- (100)-oriented Si slab with a 2×1 reconstruction and every dimer atom singly terminated by Cl, recoil ejection of Cl from the surface, outward normal impulse on an outermost chlorine atom bound to 1 surface silicon atom, recoil energy 5.107 eV, one trajectory in a 1.18 nm² simulation cell at 0 K: r2SCAN molecular dynamics change in potential energy ΔU at t = 10.14 fs 0.96 eV, change in potential energy ΔU at t = 22.52 fs 2.16 eV, change in potential energy ΔU at t = 38.04 fs 3.20 eV, change in potential energy ΔU at t = 58.66 fs 4.00 eV, change in potential energy ΔU at t = 82.51 fs 4.24 eV